DFT results

Calculations on CdPbS4Tl2 in I-42m with r2SCAN yield a volume of 26.5 Å3/atom.

Calculations on Mn5Pb2Al in I4/mmm with vdW-DF-cx (remark: doubtful: it includes the strain energy of another functional's geometry) yield an E_f of 0.46 eV per atom.

Calculations on Ti3HfO in Pm-3m with r²SCAN+rVV10 yield a mean density of states in a window of roughly ±0.2 eV centred on E_F of 0.670 states/eV per atom.

With HSE06+BSE, we obtain for cesium hexafluorotantalate in R-3m a median optical transition energy of 12.73 eV.

With HSE06, we obtain for CoPtNi2Al4 in I4mm a mean density of states in a window of roughly ±0.2 eV centred on E_F of 0.330 states/eV per atom, a single-crystal elastic constant C11 of 305.4 GPa, a single-crystal elastic constant C12 of 90.71 GPa, a single-crystal elastic constant C13 of 151.8 GPa, a single-crystal elastic constant C33 of 232.4 GPa and a single-crystal elastic constant C44 of 116.9 GPa.

Calculations on CuRhSnSe4 in Imma with HSE06 yield a calculated smallest direct gap of 0.926 eV.

Calculations on CoLaPdSb2 in P4/nmm with PBEsol yield a mean density of states in a window of roughly ±0.2 eV centred on E_F of 0.456 states/eV per atom.

Calculations on Ge3HfLa2Rh4 in P-4m2 with MACE-MPA-0 (machine-learned potential) yield a volume of 19.6 Å3/atom.

With evGW@r²SCAN, we obtain for ClCr2ISe2 in Pmm2 a calculated band gap of 1.89 eV.

With MEAM (force field), we obtain for Fe6Co2MnNi in I4mm (I4mm order with 71% unlike pairs) a volume of 11.7 Å3/atom.

With PBEsol, we obtain for BiCu2LaO2Te2 in Cm (remark: doubtful: it relaxed to a cell whose proportions differ from the given one's by over 8%) a conduction-band effective mass of 0.23 m0.

With SevenNet-0 (machine-learned potential), we obtain for Hf2InO in P63/mmc (remark: doubtful: it relaxed to a cell whose proportions differ from the given one's by over 8%; without LO-TO splitting) a highest phonon wavenumber at q = 0 (without LO–TO splitting) of 519 cm^-1.

With r2SCAN, we obtain for Ba2TiSnS6 in P4mm a volume of 25.8 Å3/atom.

With HSE06+D3, we obtain for Se2S in P1 (-1.2% biaxial strain in the (001) plane) (remark: doubtful) a hole eff. mass (directional harmonic avg.) of 1.300 m0.

Calculations on Br5ClK2Zr in I4mm (same cell size and shape as Rb2ZrBr5Cl) with DD-RSH-CAM yield a calculated band gap of 5.52 eV.

Calculations on TiS2O6 in P-3m1 with HSE06+BSE yield a ground-state direct-exciton binding energy of 0.767 eV and a spectral position of the lowest-energy bright exciton of 2.686 eV.